Computed values

According to WC, Pb on the Nb site (PbNb) in cubic Laves phase NbCo2 (on 1 of 8 sublattice sites) (remark: doubtful: it includes the strain energy of another functional's geometry) has a substitution energy of 1.45 eV.
According to DFT (r2SCAN), Sb on the Te site (SbTe) (site 1 of 2) in trigonal Hf4SnSe8Te2 (P3m1) (on 1 of 6 sublattice sites) (remark: doubtful: it includes the strain energy of another functional's geometry) has a substitution energy of 1.60 eV.
At the PET-OMat-S (machine-learned potential) level, a Bi substitutional on Al in purple plague (AuAl2) (Fm-3m) (1 in 32) shows a substitution energy of 1.42 eV.
At the DFT (r2SCAN) level, Y on the In site (YIn) in blue gold (AuIn2) (on 1 of 16 sublattice sites) (remark: doubtful) shows a substitution energy of -1.09 eV.
According to DFT (PBEsol), Au on the Pt site (AuPt) in tetragonal CrPtPd6 (P4/mmm) (on 1 of 4 sublattice sites) has a substitution energy of -0.11 eV.
At the MS-B86bl level, Rh on the Si site (RhSi) in beta-Si3N4 (on 1 of 18 sublattice sites) shows a substitution energy of 7.12 eV.
According to DFT (r2SCAN), Pd on the Al site (PdAl) in ZnAl2O4 spinel (Fd-3m) (on 1 of 8 sublattice sites) has a substitution energy of 7.78 eV.
At the hybrid DFT (HSE06) level, As substituting for Si (next to 4 Ir and 1 Si) in La2Ir3RhSi4 (C222) (1 in 12) shows a substitution energy of 0.65 eV.
At the SOGGA level, Mn on the Fe site (MnFe) in orthorhombic Fe2CoPt3Ni2 (Pmmm) (on 1 of 8 sublattice sites) (remark: doubtful: it includes the strain energy of another functional's geometry) shows a substitution energy of -0.17 eV.
According to vdW-DF-C09, Au on the Se site (AuSe) (site 1 of 2) in ε-InSe (on 1 of 16 sublattice sites) (remark: doubtful: it includes the strain energy of another functional's geometry) has a substitution energy of 2.36 eV.
At the revTPSS level, Al on the Mo site (AlMo) in scheelite-type SrMoO4 (on 1 of 4 sublattice sites) (remark: doubtful: it includes the strain energy of another functional's geometry) shows a substitution energy of 4.75 eV.
At the mBEEF level, In on the Ga site (InGa) in rhombohedral LaAuGa2 (R-3m) (on 1 of 16 sublattice sites) (remark: doubtful: it includes the strain energy of another functional's geometry) shows a substitution energy of 0.45 eV.
According to SG4, Cl substituting for Br in a sheet of CaOBr (1 in 8) (remark: doubtful: it includes the strain energy of another functional's geometry) has a substitution energy of -0.41 eV.
At the hybrid DFT (HSE06) level, Sn on the P site (SnP) in tetragonal Ga3AlP4 (I-42m) (on 1 of 16 sublattice sites) (remark: doubtful: it includes the strain energy of another functional's geometry) shows a substitution energy of 2.69 eV.
At the DFT (r2SCAN) level, Zn on the Al site (ZnAl) (next to 4 Al, 2 Nb and 6 Ti) in orthorhombic Ti2NbAl3 (Cmmm) (on 1 of 18 sublattice sites) shows a substitution energy of 0.48 eV.
At the DFT (r2SCAN) level, In on the Ge site (InGe) in stannite-type Cu2ZnGeS4 (on 1 of 5 sublattice sites) shows a substitution energy of -0.52 eV.
According to DFT (r2SCAN), Cu on the Ag site (CuAg) (site 2 of 3) in hexagonal Ni2AgIn (P-6m2) (on 1 of 9 sublattice sites) has a substitution energy of 0.19 eV.
At the DFT (r2SCAN) level, Te on the Se site (TeSe) (site 1 of 2) in a sheet of Sb2Se3 (on 1 of 18 sublattice sites) (remark: doubtful: it includes the strain energy of another functional's geometry) shows a substitution energy of 0.38 eV.
According to r²SCAN+rVV10, Mg substituting for Zn in Cu6ZnO8 (Fm-3m) (1 in 4) (remark: doubtful: it includes the strain energy of another functional's geometry) has a substitution energy of -3.01 eV.
According to DFT (PBEsol), Sr on the Ca site (SrCa) in monoclinic Ca2YPt9 (C2/m) (on 1 of 6 sublattice sites) has a substitution energy of 0.36 eV.
At the hybrid DFT (HSE06) level, Ti on the Ta site (TiTa) (site 3 of 3) in trigonal ZrTa5Al2C4 (P-3m1) (on 1 of 20 sublattice sites) shows a substitution energy of -0.68 eV.
At the r²SCAN+rVV10 level, Ir on the Rh site (IrRh) in orthorhombic CuRhSiS4 (Imma) (on 1 of 4 sublattice sites) shows a substitution energy of 0.30 eV.
According to r²SCAN+D3(BJ), Cu on the Ga site (CuGa) in hexagonal GaAl5 (P-6m2) (on 1 of 4 sublattice sites) has a substitution energy of -0.07 eV.
According to AM05, As substituting for Se (4-fold site) in CuBSe2 (C2/m) (1 in 16) (remark: doubtful: it includes the strain energy of another functional's geometry) has a substitution energy of 1.06 eV.
According to DFT (PBEsol), Hf on the Co site (HfCo) in L12-ordered CoPt3 (on 1 of 8 sublattice sites) has a substitution energy of -3.58 eV.
According to optPBE-vdW, Hg on the In site (HgIn) in cubic ZnIn2 (Fm-3m) (on 1 of 16 sublattice sites) (remark: doubtful: it includes the strain energy of another functional's geometry) has a substitution energy of 0.08 eV.
According to DFT (PBEsol), Se substituting for Sb (next to 1 Al and 3 In) in In5AlAs4Sb2 (P1) (1 in 4) (remark: doubtful) has a substitution energy of -0.49 eV.
According to r²SCAN+D3(BJ), Ru on the Bi site (RuBi) (6-fold site) in triclinic BiO2 (P-1) (on 1 of 12 sublattice sites) has a substitution energy of -0.19 eV.
At the DFT (r2SCAN) level, Sb on the S site (SbS) in cubic Zn4SSe3 (P-43m) (on 1 of 4 sublattice sites) shows a substitution energy of 3.05 eV.
At the r²SCAN+rVV10 level, Rh on the Co site (RhCo) (6-fold site) in hexagonal YCo4Al (P-6m2) (on 1 of 24 sublattice sites) shows a substitution energy of -0.43 eV.
At the vdW-DF2 level, Pb substituting for Ge in Ni2Ge (P63/mmc) (1 in 12) (remark: doubtful: it includes the strain energy of another functional's geometry) shows a substitution energy of 1.55 eV.
At the DFT (r2SCAN) level, Sr on the Ca site (SrCa) (4-fold site) in orthorhombic Ca4PdN2 (Cmcm) (on 1 of 16 sublattice sites) shows a substitution energy of 0.21 eV.